Simulation summary

Task: estimate the DFT (r2SCAN) result for orthorhombic Sr-Hg compound SrHg$_2$(001) in Imma (terminated by 2 Hg over Sr).
Answer: work function 3.72 eV

Task: estimate the DFT (r2SCAN) result for TbPt₂Sn(101̄3) in P6₃/mmc (TbPt₂ termination above Sn).
Answer: work function 3.77 eV

Q: What does DFT (r2SCAN) give for hexagonal Nd-Zn-Sn compound NdZnSn(10$\bar{1}$0) in P6$_3$/mmc (terminated by 0.5 Nd (out of 2 Nd) over Zn (out of ZnSn), Sn (out of ZnSn), 1.5 Nd (out of 2 Nd) and ZnSn)?
A: The work function is 2.91 eV.

Q: What does DFT (r2SCAN) give for tetragonal Ba-In compound Ba$_9$In$_4$(110) in I4/m (terminated by In over Ba)?
A: The work function is 2.37 eV.

Q: What does DFT (r2SCAN) give for tetragonal Sr-Ir-Pt-Sn compound SrIrPtSn$_2$(100) in P4/nmm (terminated by SrIrPtSn$_2$ over SrIrPtSn$_2$)?
A: The work function is 3.93 eV.

Q: What does DFT (r2SCAN) give for the (110) surface of Fe14CoGe in Cmmm (ending in Fe3Ge over 4 Fe)?
A: The work function is 4.26 eV.

Task: estimate the DFT (r2SCAN) result for the (100) surface of PuWC2 in Pnma (ending in C over C and PuW).
Answer: work function 4.18 eV

Task: estimate the DFT (r2SCAN) result for the (110) surface of tetragonal La$_3$Si$_2$ (lanthanum silicide) in P4/mbm (terminated by La over Si).
Answer: work function 2.49 eV

Task: estimate the DFT (r2SCAN) result for triclinic GeV$_2$O$_6$(010) in P$\bar{1}$ (terminated by O over Ge).
Answer: work function 5.76 eV

Task: estimate the DFT (r2SCAN) result for the (11$\bar{1}$) surface of monoclinic Pr$_2$AlGe$_6$ (praseodymium aluminum germanide) in C2/m (terminated by 2 Ge over Al).
Answer: work function 4.29 eV

Task: estimate the DFT (r2SCAN) result for hexagonal Sr-Hg-Sn compound SrHgSn(10$\bar{1}$0) in P6$_3$mc (terminated by 2 Sr over HgSn).
Answer: work function 2.19 eV

Task: estimate the DFT (r2SCAN) result for AlB2-type niobium diboride(10$\bar{1}$0) in P6/mmm (terminated by half a plane of Nb over B).
Answer: work function 3.50 eV
In experiments on NbB2 (P6/mmm), the work function is 3.65 eV (probably effective work function, thermionic emission).

Q: What does DFT (r2SCAN) give for the (10$\bar{1}$1) surface of trigonal Sr$_9$In$_3$O$_2$ (strontium indium oxide) in P$\bar{3}$m1 (terminated by Sr$_6$O$_2$ over Sr)?
A: The work function is 2.78 eV.

Task: estimate the DFT (r2SCAN) result for triclinic PtSi$_3$P$_2$(014) in P1 (terminated by PtSi$_{2.5}$P$_{1.5}$ (out of PtSi$_3$P$_2$) over PtSi$_3$P$_2$).
Answer: work function 4.61 eV

Task: estimate the DFT (r2SCAN) result for L12 PtNi$_3$(110) (terminated by NiPt over 2 Ni).
Answer: work function 4.57 eV

Q: What does DFT (r2SCAN) give for the (010) surface of orthorhombic K$_3$Pt$_2$O$_4$ (potassium platinum oxide) in Cmcm (terminated by K over 2 K)?
A: The work function is 2.08 eV.

Q: What does DFT (r2SCAN) give for orthorhombic Ca-Mg-Pd compound Ca$_3$MgPd$_3$(001) in Cmcm (terminated by CaPd over Ca)?
A: The work function is 3.10 eV.

Task: estimate the DFT (r2SCAN) result for hexagonal Cu-In compound CuIn(0001) in P6/mmm (terminated by 2 In over Cu$_3$In).
Answer: work function 4.34 eV

Task: estimate the DFT (r2SCAN) result for the (001) surface of GdCo2Si2 in I4/mmm (ending in Si over 2 Co).
Answer: work function 4.72 eV

Q: What does DFT (r2SCAN) give for the (10$\bar{1}$1) surface of hexagonal Pd$_3$B (palladium boride) in P6$_3$22 (terminated by half a plane of Pd over Pd and Pd)?
A: The work function is 4.63 eV.

Q: What does r2SCAN+rVV10 give for trigonal MoV$_2$Se$_2$S$_4$(0001) in P3m1 (terminated by S over V, S and Se)?
A: The work function is 5.91 eV.

Task: estimate the DFT (r2SCAN) result for the (100) surface of tetragonal Sr$_2$Rh$_3$IrSb$_4$ (strontium rhodium iridium antimonide) in P$\bar{4}$m2 (terminated by SrRhIrSb$_2$ over SrRh$_2$Sb$_2$).
Answer: work function 3.89 eV

Q: What does DFT (r2SCAN) give for the (100) surface of MoBe12 in I4/mmm (ending in MoBe4 over Be)?
A: The work function is 5.12 eV.

Q: What does DFT (r2SCAN) give for the (10-1) surface of Ca4Ir8As7 in P21/m (ending in Ir over Ca)?
A: The work function is 3.90 eV.

Task: estimate the DFT (r2SCAN) result for half-Heusler SnCuMg(100) (terminated by half a plane of Cu over MgSn).
Answer: work function 4.06 eV

Q: What does DFT (r2SCAN) give for cubic Ru-Nb-Al compound Ru$_2$NbAl(100) in Fm$\bar{3}$m (terminated by half a plane of Ru over NbAl)?
A: The work function is 3.60 eV.

Q: What does DFT (r2SCAN) give for the (10$\bar{1}$1) surface of rhombohedral Mg$_2$B (magnesium boride) in R3m (terminated by Mg over Mg and Mg)?
A: The work function is 3.66 eV.

Q: What does DFT (r2SCAN) give for the (001) surface of CuMnTeO6 in P42nm (ending in MnO2 over TeO2)?
A: The work function is 5.14 eV.

Task: estimate the DFT (r2SCAN) result for hexagonal Mg-Sn compound Mg$_3$Sn(10$\bar{1}$1) in P6$_3$/mmc (terminated by 2 Mg over MgSn).
Answer: work function 3.59 eV

Task: estimate the DFT (r2SCAN) result for C15 Fe$_2$Hf(110) (terminated by HfFe over Fe).
Answer: work function 3.85 eV

Q: What does DFT (r2SCAN) give for orthorhombic Ca-Pt-In compound CaPtIn(001) in Pnma (terminated by Ca over Pt)?
A: The work function is 3.04 eV.

Task: estimate the DFT (r2SCAN) result for monoclinic Sc$_6$GeS$_5$(131) in C2/m (terminated by Sc$_6$GeS$_5$ over Sc$_6$GeS$_5$).
Answer: work function 2.98 eV